DFT results

Q: What does LDA give for perovskite BaTiO3 with 4 La for Ba and 4 Ga for Ti in 8 formula units (one quasi-random cell, stress-free) (remark: not checked against measurements)?
A: The formation energy relative to 0.5 perovskite BaTiO3 + 0.5 perovskite LaGaO3 is 40.2 meV per formula unit.